Simulation summary

At the transition-state theory on ωB97M-V//PBE0-D3(BJ) level, the gas-phase reaction BaCp2 + H2O → BaCp(OH) + CpH (remark: not checked against measurements; the saddle lies below the separated products; the barrier from the reactants' complex may be much higher) shows a log10 of the rate per molecule in s⁻¹ under 100 Pa of the co-reactant (200 °C) of -0.5, a log10 of the rate per molecule in s⁻¹ under 100 Pa of the co-reactant (300 °C) of 0.0 and a log10 of the rate per molecule in s⁻¹ under 100 Pa of the co-reactant (400 °C) of 0.4.
According to transition-state theory on CCSD(T)//PBE0-D3(BJ), the gas-phase reaction SiMe2(NMe2)2 + HF → SiMeF(NMe2)2 + CH4 (remark: not checked against measurements; the barrier from the reactants' complex may be much higher) has a log10 of the rate per molecule in s⁻¹ under 100 Pa of the co-reactant (200 °C) of -14.0, a log10 of the rate per molecule in s⁻¹ under 100 Pa of the co-reactant (300 °C) of -11.2 and a log10 of the rate per molecule in s⁻¹ under 100 Pa of the co-reactant (400 °C) of -9.2.
At the transition-state theory on ωB97M-V//PBE0-D3(BJ) level, the gas-phase reaction BF3 + NH3 → BF2(NH2) + HF (remark: not checked against measurements; the barrier from the reactants' complex may be much higher) shows a log10 of the rate per molecule in s⁻¹ under 100 Pa of the co-reactant (200 °C) of -4.0, a log10 of the rate per molecule in s⁻¹ under 100 Pa of the co-reactant (300 °C) of -2.8 and a log10 of the rate per molecule in s⁻¹ under 100 Pa of the co-reactant (400 °C) of -1.9.
According to transition-state theory on ωB97M(2)//PBE0-D3(BJ), the gas-phase reaction Co(iPr-amd)2 + NH3 → Co(NH2)(iPr-amd) + HiPr-amd (iPr-amd: N,N'-diisopropylacetamidinato) (remark: not checked against measurements; the saddle lies below the separated products; the reactants first form a complex; the barrier from the reactants' complex may be much higher) has a log10 of the rate per molecule in s⁻¹ under 100 Pa of the co-reactant (200 °C) of -1.3, a log10 of the rate per molecule in s⁻¹ under 100 Pa of the co-reactant (300 °C) of 0.8 and a log10 of the rate per molecule in s⁻¹ under 100 Pa of the co-reactant (400 °C) of 1.8.
According to transition-state theory on ωB97M-V//PBE0-D3(BJ), the gas-phase reaction NbF5 + H2O → NbF4(OH) + HF (remark: not checked against measurements; the saddle lies below the separated products; the barrier from the reactants' complex may be much higher) has a log10 of the rate per molecule in s⁻¹ under 100 Pa of the co-reactant (200 °C) of 1.5, a log10 of the rate per molecule in s⁻¹ under 100 Pa of the co-reactant (300 °C) of 1.7 and a log10 of the rate per molecule in s⁻¹ under 100 Pa of the co-reactant (400 °C) of 1.9.
According to transition-state theory on PBE0-D3(BJ), the gas-phase reaction Bi(OtBu)3 + HF → BiF(OtBu)2 + tBuOH (remark: not checked against measurements; the saddle lies below the separated products; the reactants first form a complex; the barrier from the reactants' complex may be much higher) has a log10 of the rate per molecule in s⁻¹ under 100 Pa of the co-reactant (200 °C) of 6.7, a log10 of the rate per molecule in s⁻¹ under 100 Pa of the co-reactant (300 °C) of 5.9 and a log10 of the rate per molecule in s⁻¹ under 100 Pa of the co-reactant (400 °C) of 5.3.
At the transition-state theory on ωB97M-V//PBE0-D3(BJ) level, the gas-phase reaction B(OtBu)3 + NH3 → B(NH2)(OtBu)2 + tBuOH (remark: not checked against measurements; the barrier from the reactants' complex may be much higher) shows a log10 of the rate per molecule in s⁻¹ under 100 Pa of the co-reactant (200 °C) of -10.6, a log10 of the rate per molecule in s⁻¹ under 100 Pa of the co-reactant (300 °C) of -8.4 and a log10 of the rate per molecule in s⁻¹ under 100 Pa of the co-reactant (400 °C) of -6.8.
According to transition-state theory on PBE0-D3(BJ), the gas-phase reaction Zn(OMe)2 + H2S → Zn(OMe)(SH) + MeOH (remark: not checked against measurements; the reactants first form a complex; the barrier from the reactants' complex may be much higher) has a log10 of the rate per molecule in s⁻¹ under 100 Pa of the co-reactant (200 °C) of 6.1, a log10 of the rate per molecule in s⁻¹ under 100 Pa of the co-reactant (300 °C) of 5.6 and a log10 of the rate per molecule in s⁻¹ under 100 Pa of the co-reactant (400 °C) of 5.2.